Simulation summary

Crystal; Symmetry; System; Method; Remark; Result
amorphous InGaZnO_x (In/Ga/Zn molar ratio 1/1/4); -; "O atom (neighbours Ga at 1.87 Å (which has 4 O), Zn at 1.94 Å (4 O), In at 2.13 Å (5 O); 2.86 Å from the defect) at an O vacancy (charge +2; the missing O was bonded to 1 In and 2 Zn; nearest metals Zn at 1.9 Å, Zn at 2.2 Å, Zn at 2.6 Å, In at 3.0 Å and In at 3.4 Å)"; r²SCAN; "not checked against measurements; a learned potential made the glass; without the cell's charged background, about 0.2 eV higher per unit of positive charge; with the core hole its sign may differ"; "O 1s binding energy shift in the initial-state approximation, relative to the O mean in the pristine film -0.21 eV; O 1s binding energy shift in the initial-state approximation, relative to the same atom without the defect -0.68 eV"
HfZrO4; Pc; Mg on Hf's site, polar orthorhombic phase, Hf and Zr in alternate (001) planes, charge -1, C1 symmetry, atom: the defect's Mg, with 7 O as neighbours; PBEsol at r2SCAN's lattice; -; largest wavenumber from the one-atom partial Hessian (rest of the lattice frozen) 305 cm⁻¹
Al(CH3CH(CH2)CH3)2(CH3O) adsorbed on Al-terminated D023-ZrAl3(110); -; -; r2SCAN+rVV10//rev-vdW-DF2; "the same calculation in rev-vdW-DF2 missed its lab check; some starts fell apart, so it may be short-lived"; "energy of adsorption (negative = exothermic) -2.41 eV; formation energy ΔEf with respect to solid aluminum and gaseous CH₄, H₂O and H₂ 3.88 eV"
InGaZnO₄ quenched into the amorphous state at 270 K ps⁻¹; -; mean spectrum of 8 random O atoms, melt-quench model no. 5, without defects, 1 eV smearing, energy calibration from the experimental ZnO peak position; r2SCAN with a full core hole; "such values missed their lab check; a learned potential made the glass"; "onset energy of the oxygen K-edge NEXAFS spectrum at the 0.25 Mb level 532.07 eV; centre of gravity of the oxygen K-edge X-ray absorption spectrum over 528–548 eV 538.55 eV; photon energy of the 1st of 2 absorption maxima at the oxygen K edge 534.9 eV; energy position of oxygen K-edge XANES peak 2 of 2 539.7 eV"